We ran r²SCAN+rVV10 on K4Er3TmTe8 (R-3m) (remark: 4f levels left out) and found that its calculated band gap with spin-orbit coupling is 1.28 eV.